We ran r²SCAN with hybrid band edges on the amorphous Tb0.8Si0.2O1.6–gallium nitride interface (remark: a learned potential made the glass; 4f levels left out) and found that its valence-band edge of the semiconductor above that of the insulator is 0.971 eV. When largely disordered AlBe on an amorphous hafnium oxide substrate is calculated with r²SCAN with HSE06 band edges (remark: a learned potential made the glass; doubtful), the ΦBp is 4.365 eV. When crystalline TiAlN2 on an amorphous hafnium oxide substrate, with 2 O/nm² at the interface is calculated with r²SCAN with HSE06 band edges (remark: a learned potential made the glass; doubtful), the ΦBp is 4.037 eV.